Simulation summary

Calculations on N_O–F_O in alpha-quartz SiO2 with HSE06 (remark: F_O–N_O(+1) is lower with its parts further apart) yield a complex binding energy ((F_O–N_O)^{+1} formed from F_O^{+1} + N_O^{0}, energy cost of separating the pair) of 0.08 eV.
With r2SCAN, we obtain for Hf_Al–Cl_O in alpha-Al2O3 [R-3c] a complex binding energy ((Cl_O–Hf_Al)^{+2} formed from Cl_O^{+1} + Hf_Al^{+1}, energy cost of separating the pair) of -0.44 eV and a complex binding energy ((Cl_O–Hf_Al)^{+1} formed from Cl_O^{+1} + Hf_Al^{0}, energy cost of separating the pair) of 0.26 eV.
With HSE06, we obtain for Hf on Ga's site next to a vacancy of O in β-Ga2O3 [C2/m] (remark: Hf_Ga–v_O(+3) is lower with its parts further apart) a complex binding energy (Fermi level at the host's own trapped hole's level, energy cost of separating the pair) of -1.14 eV and a complex binding energy (Fermi level in the middle of the gap, energy cost of separating the pair) of -1.14 eV.
Calculations on H_i–F_O in α-SnO with HSE06 yield a complex binding energy ((F_O–H_i)^{0} formed from F_O^{+1} + H_i^{+1} + 2 e⁻, energy cost of separating the pair) of 0.71 eV.